Calculations on Sb substituting for Mg in orthorhombic MgSiN2 (space group Pna21) (6.25% Sb) with DFT (r2SCAN) (remark: doubtful: the cell isn't fully relaxed) yield a net μ_spin per cell of 1 μB and a highest spin moment of any atom of 0.201 μB.

Calculations on substitutional Cl on the S site (site 5 of 6) in HgZn5S6 (space group P3m1, no. 156) (1 in 24) with DFT (r2SCAN) (remark: doubtful: the moment doesn't fit the electron count, so bands are partly filled on this k-mesh) yield a net μ_spin per cell of 0.555 μB and a highest spin moment of any atom of 0.028 μB.

With r²SCAN+rVV10, we obtain for substitutional Si on the Cu site (site 1 of 2) in BaCu3O4 (space group Cmmm, no. 65) (1 in 12) (remark: doubtful: the moment doesn't fit the electron count, so bands are partly filled on this k-mesh) a net μ_spin per cell of 3.393 μB and a highest spin moment of any atom of 0.523 μB.

Calculations on substitutional Ba on the Y site (site 1 of 2) in hexagonal YGaO3 (space group P6_3cm, no. 185) (1 in 6) with DFT (LDA) yield a net μ_spin per cell of 1 μB and a highest spin moment of any atom of 0.259 μB.

With rMS-RPBEl, we obtain for substitutional Na on the Sr site in strontium orthostannate (space group P4_2/ncm, no. 138) (1 in 8) a net μ_spin per cell of 1.001 μB and a highest spin moment of any atom of 0.191 μB.

With HSE06+D3(BJ), we obtain for neutral Sb on the Te site (site 5 of 5) in Bi2Sb2STe5 (space group Cm, no. 8) (30-atom cell) (remark: doubtful) a net μ_spin per cell of 0.500 μB and a highest spin moment of any atom of 0.081 μB.

With hybrid DFT (HSE06), we obtain for a neutral missing Hf atom (next to 3 C and 3 N) in Hf4Cr2CN5 (space group P-3m1, no. 164) (48-atom cell) a net μ_spin per cell of 22.02 μB and a highest spin moment of any atom of 2.894 μB.

Calculations on substitutional C on the N site (site 1 of 2) in calcium silicon nitride (space group Pna2_1, no. 33) (1 in 16) with r²SCAN+D3(BJ)-ATM yield a net μ_spin per cell of 1 μB and a highest spin moment of any atom of 0.415 μB.